Computed values

DFT-r2SCAN gives Pr4As3 (I-43d) a formation energy of -1.48 eV/atom.

r²SCANh predicts that Tl2CuIn3Se6 (R3m) has a volume of 25.6 Å³/atom.